DFT results

Calculations on C10Br8N2 (P21/c) with MS-PBEl (remark: doubtful) yield an electron band mass of 2.92 m_e.

Calculations on CsIn4I5 (R-3m) with LAK yield an electron band mass of 0.40 m_e.

Calculations on Cs2Na2HfSe4 (C222) with PBEsol yield an electron band mass of 0.43 m_e.

Calculations on AgZnGaS3 (Cm) (+2% biaxial strain in the (001) plane) with HSE06 yield an electron band mass of 0.20 m_e.

Calculations on CsRbLi2Te2 (P4mm) with PBEsol yield an electron band mass of 0.24 m_e.

With r²SCAN+rVV10, we obtain for KPb2F5 (I4/mmm) an electron band mass of 0.51 m_e.

With MS-PBEl, we obtain for Ba2SrSn2O7 (I4/mmm) an electron band mass of 0.36 m_e.

With PBEsol, we obtain for Cs2CuBrCl6 (I4/mmm) an electron band mass of 0.25 m_e.

With LAK, we obtain for Ca3TeO6 (R-3) an electron band mass of 0.49 m_e.

With MS0, we obtain for K2CdSiSe4 (I-42m) an electron band mass of 0.25 m_e.

With LDA, we obtain for ZrGeO4 (R-3m) an electron band mass of 0.93 m_e.

Calculations on Rb3K2AuSb2 (R-3m) with r²SCAN yield an electron band mass of 0.22 m_e.